Simulation summary

Crystal; Case; Theory; Remark; ΔE_ads relative to the clean surface (positive = weaker adsorption) [eV]
atomic N adsorbed on Ru(0001) precovered with 1.3 dmpd per nm²; 1.59 nm² cell, dmpd: 2,4-dimethylpentadienyl; optB88-vdW//rev-vdW-DF2; "the same calculation in rev-vdW-DF2 missed its lab check on clean surfaces; the clean surface's cell may differ in width"; -0.03